Task: estimate the revTPSS result for Mg8SnSi3O16 (Pm).
Answer: directional harmonic mean hole mass ⟨1/m_h*⟩⁻¹ 2.135 m_0 and median ħω of optical transitions 11.32 eV